Simulation summary

## chalcopyrite BeSnAs2 (I-42d), (001) surface, ending in half a plane of As over BeSn, from the bulk band edges
r2SCAN meta-GGA results
ionisation energy: 5.21 eV

## Cu2BeSnSe4 (103) (I-4, no. 82), top layer half a layer of Sn, then Se, from the bulk band edges
r2SCAN meta-GGA results
conduction band minimum below the vacuum level: 4.68 eV

## Sr2Bi2O7 (001) (Imma, no. 74), top layer half a layer of O, then half a layer of Sr2Bi2, half a layer of O and O
r2SCAN meta-GGA results
outward displacement of the outermost O atoms relative to the slab centre: -0.01 Å

## CoGa2Se4 (001) (I-4, no. 82), top layer half a layer of Ga, then 2 Se
r2SCAN meta-GGA results
occupied surface-state level above the bulk VBM: 0.30 eV
depth of empty surface states below the conduction band minimum: 0.48 eV
mean in-plane tensile surface stress: 0.4 N/m